Computed values

| Compound | Case | Theory | Remark | Wavenumber of the soft transverse optical phonon polarised along a [cm^-1] | ω_soft (E ∥ b) [cm^-1] | Frequency of the soft mode polarized along c [cm^-1] | Soft-mode fraction of the ionic dielectric tensor component ε_ion,aa | Proportion of the ionic dielectric response along b arising from the soft phonon | Δε_soft/ε_ion along c |
|---|---|---|---|---|---|---|---|---|---|
| perovskite-phase SrZrO3 with 2 bismuth substituted for strontium and 1 strontium vacancy for every 8 formula units | min-energy config. found, stress = 0, SG Pm, axes apc ≤ bpc ≤ cpc | r2SCAN+rVV10 | this method missed its lab check; the cell is polar, so this may be a frozen ferroelectric's response | 67 | 221 | 60 | 0.12 | 0.19 | 0.12 |